AlRu in Pm-3m, cubic, bound Br–vacancy pair, with the vacancy on the Ru site,, Br coordinated by 8 Al and 6 Ru
functional: r²SCAN
smallest ħω of the three localized Br modes in a rigid host lattice: 11 meV
Br vibrational energy ħω (middle of three modes, frozen host lattice): 11 meV
highest Br vibrational frequency ħω in the rigid-lattice approximation: 11 meV

Al in Fm-3m, Cu-Cu pair (Cu on Al's site), 108-site supercell, 2.89 Å apart, on lattice sites 2.82 Å apart, sharing 4 host neighbours
functional: PBEsol on rescaled r2SCAN geometries
remark: the same calculation in r2SCAN missed its lab check on indium's pairs in Cu and Ag; may not be converged with the k-mesh
binding energy (positive for attraction): 0.048 eV

reaction of H3PO4(aq) with the low-k SiOCH model cluster Si(OSiH3)2(OH)-CH3 that cleaves the Si–C bond, explicit solvation by 3 extra waters, 1 molar etchant, direct channel, not via an adduct
functional: r2SCAN-D4/SMD//B3LYP-D4
remark: this method missed its lab check
free energy of activation ΔG_act (25 °C, max. rise from reactants or any prior minimum): 172.9 kJ/mol
base-10 logarithm of the per-bond Eyring rate in s⁻¹ at 25 °C and an etchant concentration of 1 mol L⁻¹: -17.5

4H-CSi, Si-on-C antisite neighboring P substituting for C, 4H polytype, charge +1, on the C site with 4 Si at 1.88 to 1.90 Å and the C site with 4 Si at 1.89 Å, atom: P with 4 Si at 2.13 to 2.15 Å, part of the defect
functional: PBEsol ΔSCF on r2SCAN geometries
remark: such values missed their lab check, which had only other elements
P 2p XPS chemical shift vs. P on the Si site (q = +1): -2.88 eV

perovskite SrZrO3 with 2 Y for Zr and 1 O vacancy in 8 formula units, lowest arrangement found, stress-free, space group Pm, pseudocubic axes a ≤ b ≤ c
functional: PBEsol on r2SCAN+rVV10 geometries
remark: this method missed its lab check
high-frequency dielectric constant along a: 4.52
ε∞ (E ∥ b): 4.47
ε∞ (E ∥ c): 4.47

alpha-Al2O3, Si substituting for Al neighboring Ca substituting for Al, charge +2, spin 1, about C1 symmetry, nucleus: Ca with 6 O at 2.07 to 2.35 Å, part of the defect, 4.13 Å from the atom with the most spin
functional: PBEsol on HSE06 geometries
remark: the isotropic part lacks core polarization
isotropic hyperfine coupling constant a_iso of ⁴³Ca: -7.80 MHz
anisotropic ⁴³Ca hyperfine constant b (A∥ = a + 2b): -1.62 MHz

elementary step cyclo[C(CH3)(SiI2)CHCHCHCH]* → MeCp* + SiI2* on ScSi(010) with mixed Sc/Si termination (cell axes ordered c < a < b)
functional: harmonic transition-state theory on r2SCAN+rVV10//rev-vdW-DF2
remark: the same calculation in rev-vdW-DF2 missed its lab check on barriers; a pose with a barely broken bond is lower; the path may rise further; only an estimate, as no saddle converged; a reactant or product has no intact minimum; further bonds break past the saddle
log10 of the forward rate coefficient in s⁻¹ at 200 °C: 8.0
log10 of the forward rate coefficient in s⁻¹ at 300 °C: 8.5
log10 of the forward rate coefficient in s⁻¹ at 400 °C: 9.0

Mn substituting for Si at the (114)[1-10] symmetric tilt grain boundary in C11b MoSi2, one solute atom per 0.81 nm²
functional: r²SCAN
remark: not checked against measurements; the host has moments that may be an artifact; the fracture surfaces are metastable
change in ideal work of separation per segregant atom, Rice-Wang thermodynamic model, segregant at its most favourable site on either fracture surface (negative if embrittling): 0.68 eV
W_sep(segregated) − W_sep(clean), solute at the lowest-energy site on either fracture surface: 0.13 J/m^2
free-surface segregation energy ΔE_seg^FS in MoSi2, relative to the solute on a substitutional bulk site, for the most stable site on either fracture surface (negative = segregation favored): -0.90 eV

Ru substituting for W at the coincidence interface of tetragonal WSi2(110) with Si-terminated 3C-SiC(111), substituting on the most open W site, one solute atom per 0.71 nm², matched at 4:9 surface cells, rotated by 0.2°, SiC strained by -1.7% and -2.5%
functional: r²SCAN
remark: not checked against measurements; an idealized interface, with no sites tried inside the SiC
segregation energy relative to a substitutional site in bulk WSi2 (negative = favorable segregation): -1.69 eV

Ge adatom on clean wz-ZnO(10-10), single-adatom limit
functional: GGA-PBEsol
remark: not checked against measurements; the adatom is metastable, as it's lower once it enters or rearranges the surface
adsorption energy relative to the free atom (negative = bound): -2.879 eV

GaN(0001) with 75 % Cl coverage relative to top-layer Ga, ligand transfer Cl* + Al(CH3)3 → CH3* + AlCl(CH3)2, which hands CH3 to a top Ga atom (originally bonded to 3 N and 2 Cl), A = 1.05 nm² per surface cell
functional: r2SCAN+rVV10
remark: the polar slab has an unscreened field
zero-point energy contribution to the adsorption energy prior to reaction: 0.1 eV

Re–Ir pair (neutral atoms, isolated), lowest-energy state found, zero impact parameter, as a function of c.m. collision energy
functional: scalar-relativistic Hartree-Fock
remark: not checked against measurements; lacks spin-orbit coupling, which matters here
distance of closest approach at 10 eV: 1.716 Å
distance of closest approach at 30 eV: 1.471 Å
distance of closest approach at 100 eV: 1.221 Å

Hf0.25Zr0.75O2:Al (Pca2₁, 6.25% cation-site substitution, 1.56% of O sites vacant for charge balance), zero external stress, single Zr23Hf7Al2O63 SQS cell, lowest-lying free (unconstrained) switching path found, 32-f.u. cell
functional: r²SCAN
remark: not checked against measurements
polarization switching barrier: 25.7 meV per formula unit

zinc-blende GaAs in F-43m, vanadium (V, which isn't a vacancy) on Ga's site, charge 0, spin 1, about Td symmetry, nucleus: Ga with 4 As at 2.45 to 2.46 Å, 4.02 Å from the atom with the most spin, mean of 12 alike
functional: DD-PBE0 on HSE06 geometries
net spin within the atom's Voronoi cell: 0.006 electrons

reaction Mo(CH2CHCH2)Cp(CO)2* → Mo(CH2CHCH2)Cp(CO)* + CO* on Mo(321)
functional: rev-vdW-DF2
remark: this method missed its lab check; an adsorbate's ring lies on the surface, and has nearly left its metal
activation energy (Ea) relative to the adsorbed reactant state: 0.50 eV

AlNi in Pm-3m, cubic, uniaxial strain εzz, z ⊥ (110), εxx = εyy = εxy = 0
functional: r²SCAN
P-wave modulus M at small strain: 324 GPa

diamond (C), substitutional Ti atom, charge +1, spin 1/2, about C1 symmetry, nucleus: C with 4 C at 1.48 to 1.57 Å, 2.68 Å from the atom with the most spin
functional: HSE06
isotropic ¹³C hyperfine coupling constant: 8.13 MHz
¹³C anisotropic hyperfine parameter b (A∥ = a + 2b): 0.67 MHz
net spin within the atom's Voronoi cell: 0.004 electrons
l = 0 projected spin population in the atom's PAW sphere: 0.001 electrons
spin-up minus spin-down p occupation in the atom's PAW sphere: 0.002 electrons

the aqueous oxidation of the Ga-As bond of Ga(OH)2(H2O)-AsH2 (a cluster model of GaAs) by H2O2, 1 further explicit water, etchant at 1 mol/L, multistep oxidation
functional: ωB97M-V/SMD//B3LYP-D4
remark: this method missed its lab check; includes the metal's uptake of water; the metal may hold too few waters
Gibbs energy of the first transition state relative to the separated reactants (Ga-O forms and Ga-O breaks, 25 °C): 39.8 kJ/mol
free-energy difference at 25 °C (first intermediate, with the bond intact and a non-water entering group attached to the metal, minus separated reactants): 27.0 kJ/mol
relative Gibbs energy of TS2 (3 H transfers, 25 °C, separated reactants = 0): 87.9 kJ/mol
free energy of intermediate 2, with the bond unbroken and a new non-aqua ligand on the metal centre, relative to the isolated reactants at 25 °C: 38.5 kJ/mol

aqueous conversion of [Ba(C4H4O6)(OH)(H2O)5]⁻ (distorted dodecahedral, singlet, ligand bound by 2 carboxyl O, protonated at alcohol O ×2) to [Ba(C4H4O6)(OH)(H2O)6]⁻ (tricapped trigonal prismatic, singlet, ligand bound by 2 alcohol OH, protonated at coordinated alcohol O ×2), balanced by liquid water; ligand, in any protonation state: L-tartrate
functional: LC-ωPBE-D3(BJ)/SMD//B3LYP-D4 with no outer waters
remark: not checked against measurements
change in standard Gibbs free energy at 25 °C: 25.0 kJ/mol

SiO2/Si(001) interface at a compressive biaxial strain of 1.5%, O atom (bonded to 2 Si at 1.62 to 1.66 Å with an angle of 130°; 3.3 Å from the defect's centre; 0.8 Å into the amorphous SiO2 from the interface) at a Si dangling bond (backed by three Si) (charge 0; spin moment 1 μB; 0.9 Å into the Si from the interface) in a stack
functional: HSE06 ΔSCF
remark: atoms' shifts narrowly missed their lab check; one small model of the interface; the mean of any spin-split line
O 1s core-level shift with respect to the mean binding energy in the interior of a-SiO2 without the defect: -1.14 eV

orthorhombic Pca2_1 HfO2 with Al and Gd on 6.25% and 6.25% of the cation sites and compensating V_O on 3.12% of the O sites, zero stress, single Hf28Al2Gd2O62 SQS, single domain, axis 1 ∥ long axis, axis 3 ∥ P (fluorite reference)
functional: r2SCAN+rVV10
remark: the polar phase is strongly distorted
clamped-ion elastic stiffness constant c33: 466 GPa

shorted FeCAP made of (001)-oriented Pca21 HfO2 and (111)-oriented, titanium-terminated TiN electrodes, 8 cation planes thick, rock-salt TiN strained to fit the film, abrupt single-domain model, polarization counted from cubic fluorite, with 1/2 O added and 1/2 H added for each outermost cation at its top interface, at the bottom electrode
functional: PBEsol on r2SCAN+rVV10 geometries
remark: the same calculation in r2SCAN+rVV10 missed its lab check; includes any change in the interface's bonding
change in electron Schottky barrier height on polarization reversal (P away from minus toward the electrode): -0.17 eV

thermal ALD of CuAl2 on Al-terminated θ-CuAl2(001) from [Cu(Me-amd)]2, then AlH(CH3)2, doses: 10 Pa for 2 s then 100 Pa for 10 s, with 5 s purges, Me-amd: N,N'-dimethylacetamidinate
functional: a mean-field microkinetic model on r2SCAN+rVV10//rev-vdW-DF2 (worse than guessing on published processes)
remark: this model missed its lab check; growth from the precursor alone may be false; the precursor already loosens a ligand as it lands; the model has no sink for the precursor's carbon, so any that stays limits growth; saturation is unsure, as dense layers rebuild the surface; the cycles deposit an excess of the co-reactant's metal, off the film's composition, with solid AlN favoured; the co-reactant alone keeps depositing its own metal
net Al GPC at 400 °C: 220000 atoms/nm²
net Cu GPC at 400 °C: 0.92 atoms/nm²

CH3CH2I* → CH2CH2I* + H* on Ru(0001) precovered with 2.9 CH2CHCH2/nm², lateral cell area: 1.02 nm²
functional: harmonic transition-state theory on optB88-vdW//rev-vdW-DF2
remark: the same calculation in rev-vdW-DF2 missed its lab check on clean surfaces' barriers; any barrier to entering the layer is left out
base-10 logarithm of the reaction probability per incident gas molecule at 300 °C, if not blocked by the layer: -2.0

amorphous multicomponent oxide with In, Ga and Zn cations in a mole ratio of 3:2:1, random O atom, non-defective
functional: r2SCAN with half a core hole
remark: such values missed their lab check; a learned potential made the glass
mean O K-edge absorption onset over the 4 sites bonded to 2 In, 1 Ga and 1 Zn (cross-section threshold 0.25 Mb, 1 eV broadening, calibrated to the measured ZnO peak): 532.05 eV
average O K-edge XAS onset for the 3 atoms with 2 In and 1 Zn nearest neighbors (σ_abs = 0.25 Mb, 1 eV broadening, calibrated against the measured peak of ZnO): 531.09 eV
average O K-edge XAS onset for the 7 atoms with 3 In and 1 Ga nearest neighbors (σ_abs = 0.25 Mb, 1 eV broadening, calibrated against the measured peak of ZnO): 531.81 eV
average O K-edge XAS onset for the 5 atoms with 3 In and 1 Zn nearest neighbors (σ_abs = 0.25 Mb, 1 eV broadening, calibrated against the measured peak of ZnO): 531.52 eV
mean O K-edge absorption onset over the 5 sites bonded to 4 In (cross-section threshold 0.25 Mb, 1 eV broadening, calibrated to the measured ZnO peak): 531.50 eV
average O K-edge XAS onset for the 3 atoms with 1 In and 2 Ga nearest neighbors (σ_abs = 0.25 Mb, 1 eV broadening, calibrated against the measured peak of ZnO): 531.94 eV

ordered In0.25Al0.75As in P-43m, cubic, Bi substituting for As, ordered alloy, under the most favorable growth conditions for the defect, Δμ_Bi = 0 eV and Δμ_As = -0.6 eV relative to the elemental phases
functional: r2SCAN with HSE06 band edges
remark: not checked against measurements
formation energy (charge 0, Fermi level at VBM): 0.89 eV
defect formation energy with EF halfway between the VBM and CBM: 0.89 eV

CH3CHCHC(ads) → CH2CHCHC(ads) + H(ads) on the Co(0001) surface
functional: r2SCAN+rVV10//rev-vdW-DF2
remark: not checked against measurements
ΔEr (each adsorbed species calculated separately): -0.16 eV

zinc-blende CdTe in F-43m, Na on Cd's site next to a vacancy of Cd, in its lowest form at each charge
functional: DD-r2SCAN
remark: the pair may not be bound; not checked against measurements
(−/3−) transition level above the valence band: 1.16 eV
pressure coefficient of ε(-1/-3) − EV: -4 meV/GPa
∂(E_CBM − ε(-1/-3))/∂P: 88 meV/GPa

Si–Si bond cleavage in the silicon cluster model SiHF2-SiH3 by HF2⁻ in the presence of NH4⁺ in aqueous solution, extra explicit H2O: 3, etchant: 1 mol/L, preassociated, mechanism: associative
functional: DLPNO-CCSD(T)/CBS//B3LYP-D4 plus ωB97M-V/SMD solvation
remark: this method missed its lab check; the change with temperature is unreliable
log10(k_Eyring/s⁻¹) per bond at 80 °C with 1 mol/L pre-associated etchant: 0.3

rutile GeO2 in P4_2/mnm, tetragonal, Pt substituting for Ge, charge +1, spin 1/2, about D2h symmetry, nucleus: O with 3 Ge at 1.88 to 1.90 Å, 3.92 Å from the atom with the most spin, mean of 8 alike
functional: r2SCAN on HSE06 geometries
¹⁷O nuclear quadrupole coupling e²Qq/h: 7.78 MHz
net spin within the atom's Voronoi cell: 0.006 electrons

Pca2_1 HfO2 (001) slab in vacuum (2 cation layers), polar axis ∥ c, double-sided H2O adsorption at 2 per 26 Å² per face
functional: r2SCAN on r2SCAN+rVV10 geometries
remark: not checked against measurements; it may have no barrier to the lower form; sensitive to the arrangement of H; only metastable
vacuum level (VL) offset of the +P face with respect to the −P face: -0.39 eV

transgranular (lattice) diffusion of Ag in fcc Rh
functional: r²SCAN
remark: this method missed its lab check
Q (formation + migration): 3.45 eV